| Crystal | Method | Remark | Thermochemical threshold Eth(0 K) [eV] |
|---|---|---|---|
| S-atom loss on electron ionization of gaseous MoO2S (products: MoO2⁺ + S + 2 e⁻) | r²SCAN-D4//ωB97X-D3(BJ) | not checked against measurements | 13.03 |